Calculated properties

At the r2SCAN meta-GGA level, Pd4CuAg4 (I4/mmm) shows a σ_abs/V for a small spherical nanoparticle in water at λ = 400–700 nm of 22 μm²/μm³ and a σ_abs/V for a small spherical nanoparticle in water at λ = 700–1350 nm of 5.8 μm²/μm³.
According to r2SCAN meta-GGA, V4GeC2As (P-6m2) has a σ_abs/V for a small spherical nanoparticle in water at λ = 400–700 nm of 15 μm²/μm³ and a σ_abs/V for a small spherical nanoparticle in water at λ = 700–1350 nm of 4.7 μm²/μm³.
According to r2SCAN meta-GGA, Y2GeSi (Amm2) has a σ_abs/V for a small spherical nanoparticle in water at λ = 400–700 nm of 12 μm²/μm³ and a σ_abs/V for a small spherical nanoparticle in water at λ = 700–1350 nm of 7.5 μm²/μm³.
According to r2SCAN meta-GGA, LaZn2Sn2 (I4/mmm) has a σ_abs/V for a small spherical nanoparticle in water at λ = 400–700 nm of 12 μm²/μm³ and a σ_abs/V for a small spherical nanoparticle in water at λ = 700–1350 nm of 4.2 μm²/μm³.
At the r2SCAN meta-GGA level, NbPd6Zn (P4/mmm) shows a σ_abs/V for a small spherical nanoparticle in water at λ = 400–700 nm of 8.8 μm²/μm³ and a σ_abs/V for a small spherical nanoparticle in water at λ = 700–1350 nm of 2.7 μm²/μm³.
According to r2SCAN meta-GGA, InNbS2 (P63/mmc) has a σ_abs/V for a small spherical nanoparticle in water at λ = 400–700 nm of 11 μm²/μm³ and a σ_abs/V for a small spherical nanoparticle in water at λ = 700–1350 nm of 6.4 μm²/μm³.
According to r2SCAN meta-GGA, V6MnFe (P4/mmm) has a σ_abs/V for a small spherical nanoparticle in water at λ = 400–700 nm of 9.5 μm²/μm³ and a σ_abs/V for a small spherical nanoparticle in water at λ = 700–1350 nm of 3.9 μm²/μm³.
According to r2SCAN meta-GGA, Sr2Al3Ge (R-3m) has a σ_abs/V for a small spherical nanoparticle in water at λ = 400–700 nm of 17 μm²/μm³ and a σ_abs/V for a small spherical nanoparticle in water at λ = 700–1350 nm of 3.8 μm²/μm³.